Computed values

According to DFT-PBEsol, Pd4Ni3Sn2 (space group C2/m) has a cell volume per atom of 14.2 A^3/atom.
At the MACE-MPA-0 (machine-learned potential) level, HfWMn₄ (space group P3̄m1, no. 164) shows a cell volume per atom of 13.3 A^3/atom.
According to DFT-PBEsol, AgCu₂Br₄ (space group P4̄2m, no. 111) (under 1 GPa) has a cell volume per atom of 24.9 A^3/atom.
At the DFT-PBEsol level, W₂MoCo₃ (space group Pmm2, no. 25) (biaxial ε∥ = -2.4%, (010) plane) shows a cell volume per atom of 12.7 A^3/atom.
At the PET-OMat-S (machine-learned potential) level, NbMo₅W₃ (space group Imm2, no. 44) shows a cell volume per atom of 16.2 A^3/atom.
According to DFT-r2SCAN, ZrTi₂Pt₂NiGe₃ (space group P1, no. 1) (ordered, space group P1, 56% unlike pairs) has a cell volume per atom of 17.3 A^3/atom.
At the PET-OMat-S (machine-learned potential) level, HfTa₄N₄ (space group I4/m, no. 87) shows a cell volume per atom of 11.9 A^3/atom.
At the MACE-MPA-0 (machine-learned potential) level, Ta₇Pt₆ (space group R3̄m, no. 166) (uniaxial [112̄0] strain of -1%) shows a cell volume per atom of 16.7 A^3/atom.
At the DFT-PBEsol level, ordered Ba₀.₅Sr₀.₅HgSb (space group P3̄m1, no. 164) (under 4 GPa) shows a cell volume per atom of 27.8 A^3/atom.
At the PET-OMat-S (machine-learned potential) level, V₁₁Cr (space group Cmmm, no. 65) shows a cell volume per atom of 13.3 A^3/atom.
At the MACE-MPA-0 (machine-learned potential) level, Fe₂Ni (space group Immm, no. 71) shows a cell volume per atom of 11.5 A^3/atom.
According to PBE+U, Ca₃Co₂O₆ (space group R3̄c, no. 167) has a cell volume per atom of 11.4 A^3/atom.